Compound & Symmetry & Case & Method & Remark & Result \\
\hline
InGaZnO4 quenched into the amorphous state at 3 K ps⁻¹ & - & Zn atom (bonded to 4 O; 3.02 Å from the defect) at interstitial H (charge +1; as a hydroxyl; nearest metals Zn at 2.5 Å, Zn at 2.6 Å, In at 2.7 Å, Zn at 2.9 Å and Zn at 3.0 Å) & DFT-r2SCAN & such values missed their lab check; a learned potential made the glass & quadrupole coupling C_Q of ⁶⁷Zn 25.7 MHz; field-gradient asymmetry η 0.55 \\
gas-phase ligand exchange WH2Cp2 + SiH2Cl2 → WHCp2Cl + SiH3Cl & - & - & r²SCAN-D4//ωB97X-D3(BJ) & not checked against measurements & activation enthalpy at 298 K (from separated reactants, singlet path) 136.3 kJ/mol \\
second transition state in the aqueous cleavage of the Si-O bond of SiH3-OSiH3 (a cluster model of hydrogen silsesquioxane) by HF with H3O⁺ & - & 3 further explicit waters, etchant at 1 mol/L, its parts already together, associative path; at this point: H transfer & ωB97M-V/SMD//B3LYP-D4 & - & Si-O Wiberg bond order (bond to the leaving group) 0.43; intrinsic atomic orbital charge on the central Si 1.03 e; intrinsic atomic orbital charge on the leaving O -0.94 e \\
electron-impact cracking of Mo(C6H6)(CO)3 gas to Mo(C6H6)(CO)2⁺ + CO + 2e⁻ & - & - & ωB97M-V//ωB97X-D3(BJ) & not checked against measurements; far from the other functionals & thermochemical threshold energy at 0 K 8.68 eV \\
wurtzite AlN containing 8.33 at.% gadolinium relative to total cations & - & (0001) thin film under -1% biaxial strain, one quasirandom Al44Gd4N48 supercell & r²SCAN+rVV10 & this method missed its lab check & electromechanical coupling kt² 5.9 % \\
amorphous Al2O3 with 7.2 OH per nm² & - & inhibitor layer of 1-octanethiol (bound by OctSH + OH* → C8H17S* + H2O), 1.11 nm² cell & r²SCAN+rVV10 & this method missed its lab check on layers' densities and losses; one patch of a glass that a learned potential made; the full layer is unfavourable at 200 °C and 100 Pa; the slab has a lower form & saturation coverage (until sites run out or further molecules gain over 0.7 eV less than the first) 4.5 molecules per nm² \\
In-Ga-O in the amorphous phase (In:Ga at. ratio 1:1) & - & O atom (bonded to 3 In and 1 Ga; 3.03 Å from the defect) at interstitial H (charge -1; as H on metal; nearest metals In at 1.9 Å, In at 2.3 Å, In at 2.7 Å, In at 3.2 Å and Ga at 3.4 Å) & HSE06 on r²SCAN geometries & such values missed their lab check; a learned potential made the glass; usually not the lowest form at this charge & quadrupole coupling C_Q of ¹⁷O 2.34 MHz \\
CO2 adsorbed on the Ir (111) facet & - & - & detailed balance with unit sticking on rev-vdW-DF2 & this method missed its lab check on binding energies & log10 of the desorption rate constant in s⁻¹ (200 °C) 12.3; log10 of the desorption rate constant in s⁻¹ (300 °C) 12.5; log10 of the desorption rate constant in s⁻¹ (400 °C) 12.6 \\
CF4* → CF3* + F* on Mo(110) & - & - & RPBE//rev-vdW-DF2 & not checked against measurements & reaction energy (each species adsorbed separately) -1.12 eV \\
α-cristobalite SiO2(101) with 4.9 F per nm² & - & C atom (bonded to 3 H and Si; one of 3 alike) of intact adsorbed SiMe3(NMe2), coverage 0.61 per nm² & PBEsol ΔSCF on r²SCAN+rVV10 geometries & not checked against measurements & core-level C 1s binding-energy shift (relative to C bonded to 3 H and Si in gaseous SiMe3(NMe2)) 0.73 eV \\
protonation of adsorbed acac by H2O* to form Hacac* and OH* on Ru(10-11) & - & Hacac: acetylacetone (enol), acac: acetylacetonate & rev-vdW-DF2 & this method missed its lab check; the saddle is mainly another motion than the bond's breaking & activation barrier from the separately adsorbed reactants 0.56 eV \\
P42/nmc ZrO2 containing 3.12% uncompensated V_O per O site & - & Zr32O62 supercell in its lowest-energy orientation, clamped to the -2% biaxially strained (001) plane of the polar phase & r²SCAN+rVV10 & - & density 6.196 g/cm³; effective polar phonon frequency 241 cm-1 \\
zincblende SiGe & - & Si-site Se, an ordered alloy, charge +2, atom: Se with 4 Ge at 2.58 to 2.59 Å, part of the defect & HSE06 ΔSCF on r²SCAN geometries & such values missed their lab check, which had only other elements; one k-point can split like atoms by about 0.3 eV; less sure, as charge may have moved towards the hole & core-level Se 3d binding-energy shift (relative to Se on Si's site at charge 0) 1.29 eV \\
cuprite (Cu2O) & - & Cu-site P & DFT-r2SCAN & - & distance from the P atom to its nearest neighbour, O (charge +2) 1.58 Å; displacement of the P atom from the lattice site (charge +2) 0.86 Å; distance from the P atom to its nearest neighbour, O (charge +1) 1.61 Å; displacement of the P atom from the lattice site (charge +1) 0.87 Å; distance from the P atom to its nearest neighbour, O (charge -1) 1.58 Å; displacement of the P atom from the lattice site (charge -1) 0.95 Å \\
two-step thermal ALD of Rh on Rh(211), with a [RhCl(PF3)2]2 dose followed by a H2 dose & - & doses: 10 Pa for 2 s then 100 Pa for 10 s, with 5 s purges & a mean-field microkinetic model on rev-vdW-DF2 (worse than guessing on published processes) & this model missed its lab check; every site acts as a step edge in the model; self-limited growth & net Rh growth per cycle (100 °C) 5.1 atoms/nm²; net Rh growth per cycle (200 °C) 4.8 atoms/nm²; net Rh growth per cycle (300 °C) 6.6 atoms/nm² \\
MeNH2 adsorbed on bare cubic TaN(100), distorted & - & not dissociated, surface concentration 0.65E14 cm-2 & r²SCAN+rVV10 & the thin slab distorts; the surface is metastable, as it has a lower form & net Bader charge on the adsorbate 0.05 e; work function change on adsorption -0.48 eV \\
gaseous RuMeCl & - & name: chloro(methyl)ruthenium & PBE0-D3(BJ)//ωB97X-D3(BJ) & a ground state's spin is unsure & electronic energy of the triplet relative to the quintet 0.20 eV \\
polar Pca2₁ ZrO2 containing Mn on 9.38% of cation sites together with compensating O-site vacancies on 4.69% of O sites & - & fully relaxed, single Zr29Mn3O61 SQS & r²SCAN+rVV10 & not checked against measurements; a more distorted form of the stress-free polar phase is lower & lattice constant a 5.219 Å; lattice constant b 5.086 Å; lattice constant c 5.092 Å \\
otherwise H-passivated Si(111) surface & - & reaction SiH3CH3(g) → SiH2CH3* + H* (dissociative adsorption) at two neighbouring top atoms (bare Si and bare Si), 1.15 nm² slab cell & transition-state theory on RPBE//r²SCAN+rVV10 & r2SCAN+rVV10 missed its lab check on barriers & log10 of the rate of crossing the barrier in s⁻¹ (from the gas at 1 Torr, per free site, 400 °C) 0.2; log10 of the rate of crossing the barrier in s⁻¹ (from the gas at 1 Torr, per free site, 600 °C) 0.6; log10 of the rate of crossing the barrier in s⁻¹ (from the gas at 1 Torr, per free site, 800 °C) 1.0; log10 of the rate of crossing the barrier in s⁻¹ (from the gas at 1 Torr, per free site, 1000 °C) 1.2 \\
ZnO (P63mc) with H on 6.25% of the O sites (2.6×10²¹ cm⁻³) & - & periodic array of neutral dopants, at the undoped r2SCAN lattice, site symmetry 3m, no spin-orbit coupling & LAK on r²SCAN geometries & not checked against measurements; another form is close in energy, and other methods may prefer it & dopant scattering potential for electrons (rms matrix element times cell volume, between states 0.60 Å⁻¹ apart and 1.05 eV from the band edge) 160 eV Å³ \\
Cu3Au-type PtCu3 & - & - & r²SCAN + SOC & not checked against measurements & squared Drude plasma energy 42.1 eV² \\
V_O containing one H in amorphous In_10Ga_1Zn_1O_x & - & site mean, EF set to the CBM, μ values = ½E(O2) and ½E(H2) & DFT-HSE06 & a learned potential made the glass; not checked against measurements & formation energy (charge +1) 2.70 eV \\
pristine monoclinic ZrO2(-111) & - & etch step CCl4(g) → CCl3 (near the surface, with no covalent bond to it) + Cl (on 1 Zr), where the CCl3 is held as a cation (CCl4 breaking its C-Cl bond), lateral cell area of 1.33 nm² & RPBE//r²SCAN+rVV10 & not checked against measurements & activation barrier (from the adsorbed state) 1.01 eV; transition-state energy (relative to the separated reactants) 1.36 eV; reverse barrier -0.10 eV; overall barrier (largest rise from any state to a later one) 1.46 eV \\
Mo monomer on bare GaN(10-10) & - & unreacted with the surface & rev-vdW-DF2 & the same calculation in r2SCAN+rVV10 missed its lab check & binding energy against the free atom (positive if bound) 3.34 eV \\
gaseous GeMe(vinyl)⁺ & - & doublet, cation of: methyl(vinyl)germanium & ωB97X-D3(BJ) & - & shortest Ge-C distance (center to ligand) 1.894 Å; longest Ge-C distance (center to ligand) 1.934 Å; C-Ge-C angle 121 degrees \\
dissociative electron attachment to gas-phase GaH2Br yielding GaH2⁻ + Br & - & - & PBE0-D3(BJ)//ωB97X-D3(BJ) & not checked against measurements & thermochemical threshold energy at 0 K 2.83 eV \\
Ta3B2 & P4/mbm, #127 & crystal structure from r2SCAN & PBEsol + Boltzmann transport with a constant mean free path & the same calculation in r2SCAN missed its lab check & ordinary weak-field Hall coefficient at 295 K (negative if electron-like) (field along a) 2.92 ×10⁻¹⁰ m³/C; ordinary weak-field Hall coefficient at 295 K (negative if electron-like) (field along c) 2.04 ×10⁻¹⁰ m³/C; ordinary weak-field Hall coefficient at 295 K (negative if electron-like) (averaged over directions) 2.63 ×10⁻¹⁰ m³/C \\
bare Si(100), with buckled dimers (p(2×2)) versus methylated amorphous SiO2 (a model of SiOCH), with 2.8 Si-CH3 and 1.4 OH per nm² & - & initial uptake of BCl3 with no inhibitor, precursor at 10 Pa & transition-state theory on HSE06-D3(BJ)//r²SCAN+rVV10 (no better than guessing on published processes) & r2SCAN+rVV10 missed its lab check on sticking probabilities; first steps on ideal surfaces, not a film's selectivity; one patch of a glass that a learned potential made; the slab may have a lower form; this approach missed its lab check on selectivity; uptake on bare Si may be too high & log10 of the uptake rate on bare Si over that on SiOCH (400 °C) 4.7; log10 of the uptake rate on bare Si over that on SiOCH (500 °C) 3.6 \\
zinc-blende AlP & F-43m & S on P's site, charge +1, no free-carrier scattering, 1e20 defects/cm³ & r²SCAN + T-matrix and Boltzmann transport & this method missed its lab check on dopants that give free carriers; the defect's scattering is probably a little low & lattice thermal conductivity at 300 K (with only the defect's force-constant change) 98.0 W/(m K) \\
gas-phase protolysis Ru(CH3)Cp(CO)2 + N2H4 → Ru(NH2NH)Cp(CO)2 + CH4 & - & - & ωB97M-V//ωB97X-D3(BJ) & - & Eckart tunneling factor at the highest transition state (100 °C) 7; Eckart tunneling factor at the highest transition state (200 °C) 2.8; Eckart tunneling factor at the highest transition state (300 °C) 1.9; Eckart tunneling factor at the highest transition state (400 °C) 1.6 \\
In-Zn-O in the amorphous phase (In:Zn at. ratio 5:1) & - & In atom (bonded to 6 O at 2.08 to 2.31 Å), defect-free, melt-quenched sample 1 & DFT-r2SCAN & such values missed their lab check, which had only other elements; a learned potential made the glass & quadrupole coupling C_Q of ¹¹⁵In 208 MHz; field-gradient asymmetry η 0.66 \\
gaseous CoF(CO) & - & name: carbonylfluorocobalt & ωB97M-V//ωB97X-D3(BJ) & - & change in the cation's energy on relaxing from the neutral's geometry -0.61 eV \\